Relaxed structures from a DFT study of an adlayer of SiF on Si/Ti-terminated Ti5Si3(0001)

They can include metastable forms and reference structures, such as a clean host or a free molecule. Learned potentials proposed many of the starting structures, and made any amorphous part.

A slab (F21Si57Ti54, net moment 1.1 μB), relaxed in rev-vdW-DF2 with the first 48 atoms held:
132
Lattice="12.894 0 0 -6.447 11.1665 0 0 0 25" pbc="T T F"
Si 6.447 0.807 6
Si 2.525 1.458 6
Si 10.369 1.458 6
Ti 0 1.858 6
Ti 4.838 2.793 6
Ti 8.056 2.793 6
Si 0 4.529 6
Si 3.922 5.18 6
Si 8.972 5.18 6
Ti 6.447 5.58 6
Ti -1.609 6.515 6
Ti 1.609 6.515 6
Si 6.447 8.251 6
Si -2.525 8.902 6
Si 2.525 8.902 6
Ti 0 9.303 6
Ti -4.838 10.237 6
Ti 4.838 10.237 6
Ti 4.298 0 7.276
Ti 8.596 0 7.276
Ti -2.149 3.722 7.276
Ti 2.149 3.722 7.276
Ti -4.298 7.444 7.276
Ti 4.298 7.444 7.276
Ti 1.609 0.929 8.552
Ti 11.285 0.929 8.552
Ti 6.447 1.864 8.552
Si 3.922 2.264 8.552
Si 8.972 2.264 8.552
Si 0 2.915 8.552
Ti 4.838 4.651 8.552
Ti 8.056 4.651 8.552
Ti 0 5.586 8.552
Si -2.525 5.987 8.552
Si 2.525 5.987 8.552
Si 6.447 6.637 8.552
Ti -1.609 8.373 8.552
Ti 1.609 8.373 8.552
Ti 6.447 9.308 8.552
Si -3.922 9.709 8.552
Si 3.922 9.709 8.552
Si 0 10.36 8.552
Ti 4.298 0 9.829
Ti 8.596 0 9.829
Ti -2.149 3.722 9.829
Ti 2.149 3.722 9.829
Ti -4.298 7.444 9.829
Ti 4.298 7.444 9.829
Ti 0.017 1.791 10.953
Ti 4.878 2.788 11.024
Ti 6.464 5.513 10.953
Ti -1.569 6.51 11.024
Ti 0.017 9.236 10.953
Ti 4.878 10.233 11.025
Si 6.449 0.749 11.137
Si 2.557 1.482 11.14
Si 10.37 1.466 11.123
Ti 8.034 2.795 11.146
Si 0.002 4.471 11.137
Si 3.923 5.189 11.124
Si 9.004 5.204 11.139
Ti 1.587 6.517 11.145
Si 6.449 8.193 11.138
Si -2.523 8.911 11.124
Si 2.558 8.927 11.14
Ti -4.86 10.239 11.146
Ti 4.238 0.021 12.493
Ti 8.634 0.057 12.487
Ti 10.685 3.743 12.492
Ti 2.186 3.779 12.488
Ti -4.261 7.501 12.488
Ti 4.237 7.465 12.494
Si -0.061 2.899 13.2
Si 6.387 6.62 13.2
Si -0.06 10.343 13.2
Si 3.963 2.301 13.424
Si -2.484 6.023 13.425
Si 3.963 9.745 13.425
Ti 11.388 0.893 13.738
Ti 6.482 1.737 13.675
Si 9.039 2.264 13.701
Ti 4.942 4.614 13.74
Ti 0.035 5.458 13.675
Si 2.59 5.986 13.701
Ti -1.504 8.335 13.741
Ti 6.483 9.18 13.677
Si -3.855 9.708 13.701
Ti 1.685 1.117 13.821
Ti 8.133 4.84 13.822
Ti 1.686 8.562 13.821
Si 1.589 3.601 14.92
Si 8.036 7.325 14.92
Si 1.59 11.047 14.918
Si 7.41 3.15 15.476
Si 0.961 6.873 15.476
Si -5.483 10.594 15.477
Si 0.118 1.848 15.708
Si 10.628 2.42 15.721
Si 4.809 2.932 15.718
Si 6.568 5.572 15.709
Si 4.183 6.141 15.72
Si -1.64 6.656 15.72
Si 0.122 9.295 15.709
Si -2.264 9.864 15.721
Si 4.811 10.376 15.717
Si 5.799 0.561 15.839
Si -0.649 4.284 15.839
Si 5.797 8.004 15.838
Si 3.28 1.088 15.896
Si 9.727 4.811 15.899
Si 3.28 8.532 15.897
F 8.813 0.212 16.323
F 2.362 3.936 16.326
F -4.084 7.657 16.326
F 7.751 2.787 16.995
F 1.304 6.512 16.996
F -5.143 10.231 16.996
F 0.274 1.631 17.295
F 10.349 2.078 17.265
F 5.047 3.287 17.276
F 6.722 5.354 17.297
F 3.902 5.801 17.265
F -1.398 7.01 17.278
F 0.278 9.079 17.297
F -2.545 9.523 17.265
F 5.047 10.73 17.275
F 6.075 0.714 17.418
F -0.373 4.435 17.419
F 6.072 8.156 17.417
F 2.925 1.13 17.464
F 9.372 4.852 17.467
F 2.926 8.576 17.465

A slab (F21Si57Ti54, net moment 1.1 μB), relaxed in rev-vdW-DF2 with the first 48 atoms held:
132
Lattice="12.894 0 0 -6.447 11.1665 0 0 0 25" pbc="T T F"
Si 6.447 0.807 6
Si 2.525 1.458 6
Si 10.369 1.458 6
Ti 0 1.858 6
Ti 4.838 2.793 6
Ti 8.056 2.793 6
Si 0 4.529 6
Si 3.922 5.18 6
Si 8.972 5.18 6
Ti 6.447 5.58 6
Ti -1.609 6.515 6
Ti 1.609 6.515 6
Si 6.447 8.251 6
Si -2.525 8.902 6
Si 2.525 8.902 6
Ti 0 9.303 6
Ti -4.838 10.237 6
Ti 4.838 10.237 6
Ti 4.298 0 7.276
Ti 8.596 0 7.276
Ti -2.149 3.722 7.276
Ti 2.149 3.722 7.276
Ti -4.298 7.444 7.276
Ti 4.298 7.444 7.276
Ti 1.609 0.929 8.552
Ti 11.285 0.929 8.552
Ti 6.447 1.864 8.552
Si 3.922 2.264 8.552
Si 8.972 2.264 8.552
Si 0 2.915 8.552
Ti 4.838 4.651 8.552
Ti 8.056 4.651 8.552
Ti 0 5.586 8.552
Si -2.525 5.987 8.552
Si 2.525 5.987 8.552
Si 6.447 6.637 8.552
Ti -1.609 8.373 8.552
Ti 1.609 8.373 8.552
Ti 6.447 9.308 8.552
Si -3.922 9.709 8.552
Si 3.922 9.709 8.552
Si 0 10.36 8.552
Ti 4.298 0 9.829
Ti 8.596 0 9.829
Ti -2.149 3.722 9.829
Ti 2.149 3.722 9.829
Ti -4.298 7.444 9.829
Ti 4.298 7.444 9.829
Ti 0.014 1.798 10.973
Ti 4.881 2.793 11.009
Ti 6.477 5.546 11.021
Ti -1.531 6.538 10.957
Ti 0.026 9.233 10.955
Ti 4.871 10.225 11.013
Si 10.36 1.444 11.093
Si 2.561 1.485 11.13
Si 3.947 5.186 11.125
Si 6.453 8.199 11.12
Si -2.518 8.919 11.083
Ti -4.871 10.254 11.107
Si 6.434 0.748 11.155
Ti 8.021 2.815 11.184
Si 0.01 4.476 11.161
Si 9.025 5.224 11.171
Ti 1.628 6.506 11.186
Si 2.565 8.923 11.175
Ti 8.593 0.071 12.494
Ti 10.664 3.642 12.453
Ti 2.19 3.754 12.486
Ti 4.298 7.442 12.509
Ti -4.215 7.564 12.49
Ti -2.261 11.148 12.51
Si -0.067 2.929 13.232
Si -2.406 5.943 13.234
Si -0.108 10.307 13.214
Si 6.503 6.752 13.348
Si 3.993 2.302 13.409
Si 3.894 9.739 13.392
Ti 6.377 9.321 13.543
Ti 11.438 0.849 13.746
Ti 6.494 1.733 13.716
Ti 5.064 4.616 13.654
Si 2.617 5.947 13.696
Si -3.99 9.77 13.722
Ti 1.7 1.177 13.835
Si 9.023 2.249 13.76
Ti 8.171 4.872 13.838
Ti 0.041 5.486 13.761
Ti -1.701 8.377 13.83
Ti 1.665 8.533 13.829
Si 1.587 3.654 14.939
Si 1.551 10.989 14.935
Si -3.827 7.105 14.969
Si -5.572 10.608 15.423
Si 7.439 3.196 15.489
Si 4.25 6.148 15.584
Si 1.094 6.852 15.551
Si 0.168 1.858 15.748
Si 10.657 2.35 15.732
Si 4.843 2.943 15.686
Si 6.653 5.719 15.687
Si -1.53 6.618 15.678
Si 0.045 9.233 15.703
Si 4.708 10.447 15.729
Si 5.87 8.023 15.801
Si 3.346 8.512 15.829
Si -2.32 9.936 15.809
Si 5.824 0.563 15.889
Si 3.285 1.136 15.946
Si -0.679 4.244 15.868
Si 9.704 4.777 15.866
F 8.787 0.17 16.337
F 2.388 3.938 16.337
F -4.369 7.769 16.366
F -5.197 10.296 16.949
F 7.761 2.828 17.012
F 3.902 5.818 17.119
F 1.348 6.472 17.076
F 5.097 3.357 17.228
F 0.285 1.647 17.338
F 10.332 2.055 17.276
F 6.782 5.412 17.265
F -1.373 6.956 17.25
F 0.255 9.043 17.292
F -2.579 9.53 17.34
F 5.001 10.757 17.282
F -0.411 4.413 17.445
F 9.431 4.878 17.446
F 6.025 8.254 17.39
F 2.982 8.527 17.399
F 6.104 0.734 17.463
F 2.926 1.195 17.512

A slab (F21Si57Ti54, net moment 1.2 μB), relaxed in rev-vdW-DF2 with the first 48 atoms held:
132
Lattice="12.894 0 0 -6.447 11.1665 0 0 0 25" pbc="T T F"
Si 6.447 0.807 6
Si 2.525 1.458 6
Si 10.369 1.458 6
Ti 0 1.858 6
Ti 4.838 2.793 6
Ti 8.056 2.793 6
Si 0 4.529 6
Si 3.922 5.18 6
Si 8.972 5.18 6
Ti 6.447 5.58 6
Ti -1.609 6.515 6
Ti 1.609 6.515 6
Si 6.447 8.251 6
Si -2.525 8.902 6
Si 2.525 8.902 6
Ti 0 9.303 6
Ti -4.838 10.237 6
Ti 4.838 10.237 6
Ti 4.298 0 7.276
Ti 8.596 0 7.276
Ti -2.149 3.722 7.276
Ti 2.149 3.722 7.276
Ti -4.298 7.444 7.276
Ti 4.298 7.444 7.276
Ti 1.609 0.929 8.552
Ti 11.285 0.929 8.552
Ti 6.447 1.864 8.552
Si 3.922 2.264 8.552
Si 8.972 2.264 8.552
Si 0 2.915 8.552
Ti 4.838 4.651 8.552
Ti 8.056 4.651 8.552
Ti 0 5.586 8.552
Si -2.525 5.987 8.552
Si 2.525 5.987 8.552
Si 6.447 6.637 8.552
Ti -1.609 8.373 8.552
Ti 1.609 8.373 8.552
Ti 6.447 9.308 8.552
Si -3.922 9.709 8.552
Si 3.922 9.709 8.552
Si 0 10.36 8.552
Ti 4.298 0 9.829
Ti 8.596 0 9.829
Ti -2.149 3.722 9.829
Ti 2.149 3.722 9.829
Ti -4.298 7.444 9.829
Ti 4.298 7.444 9.829
Ti 0.016 1.784 10.949
Ti 4.89 10.251 10.95
Ti 4.884 2.828 10.98
Ti 6.466 5.563 11.017
Ti -4.853 10.245 11.037
Si 6.433 0.79 11.083
Si 10.342 1.46 11.123
Ti 8.027 2.81 11.065
Si 0.002 4.475 11.148
Si 3.925 5.216 11.122
Si 9.006 5.185 11.08
Ti -1.591 6.498 11.134
Ti 1.588 6.535 11.149
Ti -0.011 9.275 11.126
Si 2.578 1.47 11.169
Si 6.449 8.218 11.165
Si -2.564 8.887 11.151
Si 2.546 8.948 11.156
Ti 2.199 3.825 12.439
Ti 8.466 0.084 12.51
Ti 10.736 3.642 12.498
Ti 8.584 7.382 12.514
Ti 4.249 7.478 12.483
Ti -2.098 11.124 12.484
Si 0.154 2.814 13.206
Si 3.912 9.908 13.22
Si 3.877 2.311 13.258
Si 6.385 6.68 13.397
Si -3.896 9.638 13.406
Ti 8.008 4.717 13.489
Si 8.916 2.292 13.619
Si -2.552 5.841 13.608
Ti 0.037 5.393 13.748
Si 2.642 5.958 13.689
Ti -1.673 8.279 13.664
Si -0.047 10.264 13.691
Ti 1.75 0.867 13.822
Ti 11.274 1.081 13.842
Ti 6.31 1.703 13.786
Ti 4.953 4.58 13.77
Ti 1.817 8.439 13.791
Ti 6.362 9.268 13.779
Si 4.144 0.486 14.941
Si 4.203 8.113 14.934
Si -1.45 3.53 14.963
Si 7.467 3.27 15.393
Si 8.698 6.147 15.484
Si -1.125 6.626 15.61
Si 1.251 6.76 15.616
Si -0.055 8.732 15.618
Si 7.447 0.593 15.738
Si 0.038 1.682 15.668
Si 4.971 2.635 15.738
Si 6.256 5.592 15.699
Si -4.934 10.26 15.672
Si 5.021 10.33 15.673
Si 0.852 4.073 15.819
Si 3.377 4.497 15.808
Si -3.319 8.476 15.779
Si 9.796 0.974 15.938
Si 2.51 2.126 15.927
Si 7.061 7.901 15.861
Si 2.608 9.707 15.905
F 10.562 3.762 16.302
F 4.321 7.244 16.333
F -2.065 10.822 16.329
F 7.936 3.166 16.926
F 9 5.684 16.997
F -1.442 6.216 17.12
F 1.809 6.667 17.117
F -0.185 9.229 17.133
F -4.974 10.598 17.247
F 6.949 0.512 17.259
F -0.175 1.512 17.254
F 5.313 2.625 17.31
F 6.225 5.215 17.265
F -2.906 8.423 17.338
F 5.312 10.24 17.256
F 0.559 4.309 17.389
F 3.574 4.801 17.372
F 10.01 1.283 17.493
F 2.514 1.867 17.511
F 6.871 8.067 17.451
F 2.495 9.351 17.469

A slab (F22Si58Ti54, net moment 1.1 μB), relaxed in rev-vdW-DF2 with the first 48 atoms held:
134
Lattice="12.894 0 0 -6.447 11.1665 0 0 0 25" pbc="T T F"
Si 6.447 0.807 6
Si 2.525 1.458 6
Si 10.369 1.458 6
Ti 0 1.858 6
Ti 4.838 2.793 6
Ti 8.056 2.793 6
Si 0 4.529 6
Si 3.922 5.18 6
Si 8.972 5.18 6
Ti 6.447 5.58 6
Ti -1.609 6.515 6
Ti 1.609 6.515 6
Si 6.447 8.251 6
Si -2.525 8.902 6
Si 2.525 8.902 6
Ti 0 9.303 6
Ti -4.838 10.237 6
Ti 4.838 10.237 6
Ti 4.298 0 7.276
Ti 8.596 0 7.276
Ti -2.149 3.722 7.276
Ti 2.149 3.722 7.276
Ti -4.298 7.444 7.276
Ti 4.298 7.444 7.276
Ti 1.609 0.929 8.552
Ti 11.285 0.929 8.552
Ti 6.447 1.864 8.552
Si 3.922 2.264 8.552
Si 8.972 2.264 8.552
Si 0 2.915 8.552
Ti 4.838 4.651 8.552
Ti 8.056 4.651 8.552
Ti 0 5.586 8.552
Si -2.525 5.987 8.552
Si 2.525 5.987 8.552
Si 6.447 6.637 8.552
Ti -1.609 8.373 8.552
Ti 1.609 8.373 8.552
Ti 6.447 9.308 8.552
Si -3.922 9.709 8.552
Si 3.922 9.709 8.552
Si 0 10.36 8.552
Ti 4.298 0 9.829
Ti 8.596 0 9.829
Ti -2.149 3.722 9.829
Ti 2.149 3.722 9.829
Ti -4.298 7.444 9.829
Ti 4.298 7.444 9.829
Ti 4.88 2.836 10.988
Ti 8.024 2.818 10.982
Si -0.017 4.499 11.036
Ti -1.619 6.511 11.036
Ti 1.555 6.545 10.997
Ti 4.855 10.264 11.045
Si 6.457 0.79 11.089
Si 2.569 1.493 11.133
Si 10.354 1.483 11.147
Ti 0.017 1.831 11.119
Ti 6.434 5.585 11.086
Si 6.448 8.259 11.097
Si 2.557 8.904 11.121
Ti -0.006 9.253 11.103
Ti -4.846 10.272 11.076
Si 3.882 5.218 11.167
Si 8.982 5.191 11.198
Si -2.559 8.909 11.15
Ti 4.341 0.059 12.425
Ti 2.153 11.133 12.389
Ti -2.099 3.723 12.5
Ti 2.09 3.745 12.464
Ti 8.513 7.438 12.479
Ti 4.356 7.47 12.492
Si 8.878 2.257 13.29
Si 4.046 2.422 13.341
Si 2.444 6.036 13.343
Ti -0.096 5.623 13.428
Si -3.811 9.747 13.408
Si -0.004 10.348 13.427
Si -2.602 5.977 13.461
Si 4.05 9.754 13.483
Si -0.016 2.922 13.597
Si 6.435 6.582 13.571
Ti -1.543 8.24 13.667
Ti 6.551 9.432 13.679
Ti 1.787 1.021 13.789
Ti 8.111 4.635 13.889
Ti 1.764 8.457 13.9
Ti 6.424 1.782 13.971
Ti 11.129 1.063 14.078
Ti 4.608 4.854 14.152
Si 2.314 11.011 14.789
Si 4.219 0.369 14.856
Si 2.361 3.51 14.878
Si 9.535 2.842 15.421
Si 3.221 6.766 15.407
Si 0.216 7.054 15.369
Si -4.562 8.657 15.394
Si 0.222 0.131 15.522
Si -0.097 9.332 15.537
F 7.557 0.694 15.659
Si 6.498 3.815 15.681
Si -2.447 7.38 15.893
Si -1.038 2.495 16.016
Si 7.832 6.442 16.049
F -2.063 10.346 16.046
Si 2.523 1.476 16.103
Si -0.392 4.685 16.058
Si -2.916 5.054 16.075
Si 5.458 6.486 16.085
Si 5.488 8.896 16.052
Si 2.796 9.037 16.12
F 1.418 4.227 16.214
Si 4.159 10.972 16.291
Si 5.317 1.822 16.404
Si 4.095 3.756 16.497
F -4.316 9.523 16.749
F 8.932 2.316 16.833
F 2.606 6.285 16.837
F 0.274 7.177 17.003
F 0.113 9.86 17.029
F 0.288 0.071 17.155
F 6.908 4.008 17.261
F -2.255 7.856 17.418
F -1.023 2.223 17.606
F 9.751 4.716 17.642
F 5.951 8.859 17.613
F 2.431 1.386 17.695
F -0.383 4.934 17.652
F 5.182 6.158 17.652
F 7.989 6.563 17.661
F 2.465 8.834 17.669
F 10.332 0.178 17.818
F 5.783 1.145 17.767
F 3.582 4.117 17.959

A slab (F22Si58Ti54, net moment 1.1 μB), relaxed in rev-vdW-DF2 with the first 48 atoms held:
134
Lattice="12.894 0 0 -6.447 11.1665 0 0 0 25" pbc="T T F"
Si 6.447 0.807 6
Si 2.525 1.458 6
Si 10.369 1.458 6
Ti 0 1.858 6
Ti 4.838 2.793 6
Ti 8.056 2.793 6
Si 0 4.529 6
Si 3.922 5.18 6
Si 8.972 5.18 6
Ti 6.447 5.58 6
Ti -1.609 6.515 6
Ti 1.609 6.515 6
Si 6.447 8.251 6
Si -2.525 8.902 6
Si 2.525 8.902 6
Ti 0 9.303 6
Ti -4.838 10.237 6
Ti 4.838 10.237 6
Ti 4.298 0 7.276
Ti 8.596 0 7.276
Ti -2.149 3.722 7.276
Ti 2.149 3.722 7.276
Ti -4.298 7.444 7.276
Ti 4.298 7.444 7.276
Ti 1.609 0.929 8.552
Ti 11.285 0.929 8.552
Ti 6.447 1.864 8.552
Si 3.922 2.264 8.552
Si 8.972 2.264 8.552
Si 0 2.915 8.552
Ti 4.838 4.651 8.552
Ti 8.056 4.651 8.552
Ti 0 5.586 8.552
Si -2.525 5.987 8.552
Si 2.525 5.987 8.552
Si 6.447 6.637 8.552
Ti -1.609 8.373 8.552
Ti 1.609 8.373 8.552
Ti 6.447 9.308 8.552
Si -3.922 9.709 8.552
Si 3.922 9.709 8.552
Si 0 10.36 8.552
Ti 4.298 0 9.829
Ti 8.596 0 9.829
Ti -2.149 3.722 9.829
Ti 2.149 3.722 9.829
Ti -4.298 7.444 9.829
Ti 4.298 7.444 9.829
Ti 4.88 2.836 10.988
Ti 8.024 2.818 10.983
Si -0.017 4.499 11.037
Ti -1.619 6.511 11.036
Ti 1.555 6.545 10.996
Ti 4.856 10.265 11.044
Si 6.456 0.79 11.088
Si 2.569 1.494 11.132
Si 10.354 1.484 11.148
Ti 0.018 1.832 11.12
Ti 6.434 5.585 11.086
Si 6.448 8.26 11.094
Si 2.558 8.904 11.122
Ti -0.006 9.252 11.104
Ti -4.846 10.273 11.075
Si 3.883 5.218 11.166
Si 8.982 5.191 11.198
Si -2.559 8.909 11.152
Ti 4.341 0.059 12.424
Ti 2.152 11.133 12.389
Ti -2.099 3.724 12.501
Ti 2.092 3.745 12.464
Ti 8.509 7.438 12.479
Ti 4.36 7.471 12.491
Si 8.88 2.257 13.289
Si 4.048 2.422 13.342
Si 2.446 6.038 13.341
Ti -0.095 5.625 13.428
Si -3.814 9.749 13.407
Si -0.005 10.347 13.428
Si -2.603 5.979 13.463
Si 4.048 9.755 13.482
Si -0.015 2.924 13.599
Si 6.434 6.578 13.573
Ti -1.548 8.244 13.675
Ti 6.549 9.432 13.678
Ti 1.787 1.022 13.79
Ti 8.109 4.633 13.888
Ti 1.764 8.456 13.9
Ti 6.425 1.782 13.972
Ti 11.13 1.065 14.078
Ti 4.608 4.855 14.153
Si 2.315 11.014 14.787
Si 4.22 0.366 14.855
Si 2.363 3.508 14.877
Si 9.532 2.845 15.421
Si 3.215 6.762 15.41
Si 0.206 7.056 15.371
Si -4.556 8.65 15.39
Si 0.221 0.132 15.521
Si -0.082 9.336 15.54
F 7.559 0.694 15.658
Si 6.495 3.814 15.682
Si -2.446 7.38 15.9
Si -1.044 2.497 16.019
F -2.062 10.343 16.043
Si 2.525 1.474 16.104
Si -0.386 4.683 16.058
Si -2.914 5.055 16.075
Si 7.827 6.439 16.051
Si 5.453 6.495 16.085
Si 5.492 8.903 16.057
Si 2.8 9.037 16.118
F 1.417 4.222 16.216
Si 4.156 10.974 16.294
Si 5.314 1.82 16.404
Si 4.096 3.757 16.497
F -4.317 9.525 16.742
F 8.929 2.318 16.833
F 2.597 6.281 16.838
F 0.269 7.18 17.005
F 0.117 9.865 17.033
F 0.289 0.076 17.154
F 6.905 4.008 17.262
F -2.26 7.857 17.424
F -1.028 2.226 17.608
F 9.754 4.716 17.642
F 5.955 8.863 17.616
F 2.431 1.389 17.696
F -0.382 4.936 17.651
F 5.177 6.163 17.651
F 7.986 6.559 17.663
F 2.47 8.831 17.666
F 10.326 0.181 17.819
F 5.78 1.146 17.768
F 3.584 4.117 17.959

A slab (F22Si58Ti54, net moment 1.1 μB), relaxed in rev-vdW-DF2 with the first 48 atoms held:
134
Lattice="12.894 0 0 -6.447 11.1665 0 0 0 25" pbc="T T F"
Si 6.447 0.807 6
Si 2.525 1.458 6
Si 10.369 1.458 6
Ti 0 1.858 6
Ti 4.838 2.793 6
Ti 8.056 2.793 6
Si 0 4.529 6
Si 3.922 5.18 6
Si 8.972 5.18 6
Ti 6.447 5.58 6
Ti -1.609 6.515 6
Ti 1.609 6.515 6
Si 6.447 8.251 6
Si -2.525 8.902 6
Si 2.525 8.902 6
Ti 0 9.303 6
Ti -4.838 10.237 6
Ti 4.838 10.237 6
Ti 4.298 0 7.276
Ti 8.596 0 7.276
Ti -2.149 3.722 7.276
Ti 2.149 3.722 7.276
Ti -4.298 7.444 7.276
Ti 4.298 7.444 7.276
Ti 1.609 0.929 8.552
Ti 11.285 0.929 8.552
Ti 6.447 1.864 8.552
Si 3.922 2.264 8.552
Si 8.972 2.264 8.552
Si 0 2.915 8.552
Ti 4.838 4.651 8.552
Ti 8.056 4.651 8.552
Ti 0 5.586 8.552
Si -2.525 5.987 8.552
Si 2.525 5.987 8.552
Si 6.447 6.637 8.552
Ti -1.609 8.373 8.552
Ti 1.609 8.373 8.552
Ti 6.447 9.308 8.552
Si -3.922 9.709 8.552
Si 3.922 9.709 8.552
Si 0 10.36 8.552
Ti 4.298 0 9.829
Ti 8.596 0 9.829
Ti -2.149 3.722 9.829
Ti 2.149 3.722 9.829
Ti -4.298 7.444 9.829
Ti 4.298 7.444 9.829
Ti 4.884 2.831 10.988
Ti 8.025 2.821 11
Si -0.015 4.516 11.045
Ti -1.603 6.529 11.03
Ti 1.562 6.551 10.979
Ti -4.863 10.28 11.029
Ti 4.862 10.272 11.026
Si 6.457 0.794 11.078
Si 2.562 1.5 11.132
Ti 0.015 1.846 11.124
Ti 6.434 5.568 11.096
Si 6.45 8.261 11.06
Ti 0 9.24 11.15
Si 10.354 1.494 11.171
Si 3.883 5.212 11.16
Si 8.987 5.201 11.19
Si -2.568 8.907 11.178
Si 2.572 8.908 11.162
Ti 4.342 0.045 12.386
Ti 2.134 11.153 12.404
Ti -2.096 3.778 12.516
Ti 2.08 3.755 12.466
Ti 8.474 7.439 12.489
Ti 4.42 7.453 12.486
Si 8.915 2.268 13.309
Si 3.994 2.401 13.314
Si 2.475 6.051 13.322
Si -3.881 9.787 13.338
Ti -0.062 5.687 13.423
Si 4.02 9.738 13.432
Si -2.572 6.062 13.498
Si 0.007 10.401 13.488
Si -0.021 2.962 13.61
Si 6.441 6.513 13.608
Ti 6.389 1.891 13.713
Ti 6.522 9.408 13.658
Ti 1.753 1.021 13.779
Ti 8.175 4.638 13.944
Ti -1.707 8.414 13.913
Ti 1.747 8.426 13.92
Ti 11.158 1.062 14.064
Ti 4.597 4.813 14.151
Si 4.268 0.349 14.783
Si 2.385 11.055 14.794
Si 2.362 3.48 14.886
Si -4.461 8.552 15.313
Si 3.172 6.673 15.441
Si 0.027 7.122 15.412
Si 0.252 0.079 15.522
Si 9.554 2.812 15.452
Si 0.218 9.42 15.632
Si 6.542 3.786 15.653
F -2.005 10.135 15.789
F 7.781 0.494 15.943
Si -1.002 2.507 15.981
Si 2.577 1.405 16.076
Si -0.38 4.709 16.055
Si 9.98 5.034 16.102
Si 5.432 6.426 16.099
Si 7.815 6.399 16.083
Si -2.44 7.33 16.082
Si 5.607 8.832 16.065
Si 2.947 8.972 16.086
F 1.434 4.184 16.211
Si 5.44 1.732 16.311
Si 4.271 10.918 16.264
Si 4.146 3.626 16.457
F -4.262 9.52 16.622
F 8.992 2.334 16.891
F 2.561 6.227 16.873
F 0.262 7.19 17.04
F 0.352 0.035 17.153
F 0.062 9.815 17.16
F 6.884 3.937 17.259
F -0.893 2.212 17.562
F -2.324 7.845 17.592
F 2.559 8.818 17.634
F 6.079 8.805 17.618
F 5.821 1.08 17.715
F 2.543 1.266 17.666
F 9.774 4.686 17.67
F -0.345 4.922 17.653
F 5.156 6.127 17.668
F 7.954 6.49 17.698
F 10.418 0.16 17.777
F 3.656 4.006 17.923
